According to HSE06, Al on Si's site in α-quartz SiO2 (P3221) (charge 0, spin 1/2, about C1 symmetry, nucleus: O with 1 Si at 1.60 Å and 1 Al at 1.71 Å, 2.67 Å from the atom with the most spin) (remark: HSE06, which gave the structure, may spread the hole too far; the sign means little, as η is near 1) has a quadrupole coupling eQVzz/h of ¹⁷O of -3.18 MHz and a field-gradient asymmetry η of 0.98.
According to r2SCAN on HSE06 geometries, a Fe-for-Al substitution in α-alumina (R-3c, no. 167) (charge +2, spin 3/2, about C3 symmetry, nucleus: O with 4 Al at 1.84 to 2.00 Å, 3.51 Å from the atom with the most spin, mean of 3 alike) has a quadrupole coupling eQVzz/h of ¹⁷O of 2.28 MHz and a net spin on the atom (in its Voronoi cell) of 0.010 electrons.
At the r2SCAN on HSE06 geometries level, the Ti-vacancy pair (Ti_Hf–Vac_O) in m-hafnium oxide (charge -2, spin 1, on the O site with 4 Hf at a mean 2.20 Å, about C1 symmetry, nucleus: O with 2 Hf at 1.98 to 2.06 Å and 1 Ti at 2.13 Å, 2.13 Å from the atom with the most spin) shows a quadrupole coupling eQVzz/h of ¹⁷O of -0.23 MHz and a net spin on the atom (in its Voronoi cell) of 0.022 electrons.